{"formula": "tetragonal La2PtO4", "sg": "I4/mmm", "xc": "r2SCAN+rVV10", "cell volume per atom [Å^3/atom]": 15}
{"formula": "defect chalcopyrite ZnGa2Se4", "xc": "DFT-r2SCAN", "formation energy from the elements [eV per atom]": -0.8}
{"formula": "LiBa2AlGe2", "sg": "Ibam", "xc": "r2SCAN+rVV10, at 300 K with vibrations", "vibrationally corrected r²SCAN volume at 300 K [Å^3/atom]": 27.03}
{"formula": "hexagonal ordered Ba0.5Sr0.5Ga2", "sg": "P6/mmm", "xc": "r2SCAN, from the Fermi surface", "directionally averaged Drude plasma energy [eV]": 3.31}